## LiSr3SbO6 (R-3c), hole transport
HSE06+SOC results
Seebeck coefficient at 900 K (doping 1e+18 per cm³): 822 μV/K
Seebeck coefficient at 900 K (doping 1e+19 per cm³): 624 μV/K
Seebeck coefficient at 900 K (doping 1e+20 per cm³): 426 μV/K
Seebeck coefficient at 900 K (doping 1e+21 per cm³): 231 μV/K